Calculated properties

DFT-PBE run on LiCaAlF6 (P312) finished: energy relative to the P-31c order = 1.157 meV/atom